Within HSE06@PBE, MgZnGe2O6 (R3, no. 146) (ε_[11-20] = -1.6%, uniaxial) is found to have a theoretical band gap of 4.89 eV.

Within PBE, Mg5S2SeTe2 (I-4m2, no. 119) is found to have a conduction-band effective mass of 0.22 mₑ.

MgZrBi2 (R-3m, no. 166) was studied in rSCAN, where its average DOS within approximately ±0.2 eV of the Fermi level equals 0.341 states/eV per atom and its average vF equals 5.287 10⁵ m/s.

Within r²SCAN+rVV10, Ca2SnGeF8 (P4mm) (at 4 GPa) is found to have a (V − V0)/V0 of -7.450 %.

Within GFN1-xTB (tight binding), Ga5AlP6 (Cm) (+2% biaxial strain in the (001) plane) is found to have an energy relative to the unstrained structure of 8.013 meV per atom and a half-trace of the in-plane stress tensor (compression negative) of 2.795 GPa.

Within rev-vdW-DF2, WOSe (P-6m2) (-4.5% uniaxial strain along [0001]) is found to have an energy relative to the unstrained structure of 6.393 meV per atom and an axial stress under uniaxial loading (tensile positive) of -2.900 GPa.

Within PBE0, potassium iodide (P63/mmc, no. 194) (at 1 GPa) is found to have a theoretical lowest direct band-gap energy E_dir of 5.582 eV. Experiment gives KI (rocksalt, Fm-3m) at ambient pressure a band gap of 6.0 eV.

Cs2TeBrF6 (Fm-3m, no. 225) was studied in r2SCAN, where its average DOS within approximately ±0.2 eV of the Fermi level equals 0.406 states/eV per atom.

InBNSb (P3m1) (+2.4% biaxial strain in the (0001) plane) was studied in LDA, where its average DOS within approximately ±0.2 eV of the Fermi level equals 0.130 states/eV per atom, its energy relative to the unstrained structure equals 13.17 meV per atom and its half-trace of the in-plane stress tensor (compression negative) equals 5.306 GPa.

Within LDA, A15 trimolybdenum silicide (Pm-3n, no. 223) (remark: doubtful) is found to have an average DOS within approximately ±0.2 eV of the Fermi level of 0.486 states/eV per atom.

Within LDA, ScGe2TaO6 (Fm-3m) is found to have a unit-cell edge length a of 7.890 Å, a crystal density of 6.316 g cm⁻³ and an average nearest-neighbor distance of 2.117 Å.

Within PBEsol, NaNO2 (Imm2) (+4.5% shear strain between [001] and [100]) is found to have an average nearest-neighbor distance of 1.565 Å, a minimum first-shell coordination distance d_min of O of 1.267 Å and a maximum distance from O to its first-shell neighbors of 1.267 Å.

Sr2PdO3 (Immm, no. 71) (uniaxial strain ∥ [001]: +2%, transverse dimensions constant) was studied in r2SCAN, where its minimum optical phonon frequency ω_min at the Γ point (imaginary modes negative) equals -120.8 cm-1.

Within PET-OMAD-S (machine-learned potential), La5In3 (P63/mcm, no. 193) (remark: doubtful: it relaxed to a cell whose proportions differ from the given one's by over 8%) is found to have a minimum optical phonon frequency ω_min at the Γ point (imaginary modes negative) of -72.85 cm-1.

Within r2SCAN, V2CO (P-6m2, no. 187) (remark: doubtful) is found to have an average DOS within approximately ±0.2 eV of the Fermi level of 0.128 states/eV per atom.

AsSb3STe5 (R3m, no. 160) was studied in LAK (remark: doubtful: the gap is so narrow that the bands may be inverted), where its conduction-band effective mass equals 0.15 mₑ.